Simulation summary

CF₃CHO* → CF₃CO* + H* on Ir(111) already carrying 3.9 × 10¹⁴ N adatoms/cm² (1.03 nm² cell) was studied in rev-vdW-DF2, where its breaking C-H bond distance at the TS equals 1.34 angstrom, its transition-state imaginary-mode wavenumber with immobile slab atoms, sign dropped equals 75 1/cm, its Bader charge on the adsorbate in the transition state (net) equals -0.47 e and its ΔZPE‡ (forward) equals -0.12 eV.